Simulation summary

When a loss peak (mostly the O-H stretch of OH bonded to Hf; the higher in wavenumber of 2 such) in the infrared difference spectrum (after less before, reacting groups only, field normal to the surface, 20 cm-1 line width) of the step Hf-O-H* + ZrCl4 → Hf-O-ZrCl3* + HCl (earlier: HfCl4 binds at O-H and loses Cl as HCl, then H2O replaces the grafted group's Cl with OH, releasing HCl (three times)) on α-cristobalite SiO2(101) with 4.9 single silanols per nm² (1.6 nm² cell) is calculated with r2SCAN+rVV10 (remark: not checked against measurements; the product may have lower forms), the loss of infrared intensity per cell, expressed as that of a single line of equal height is 100 km/mol.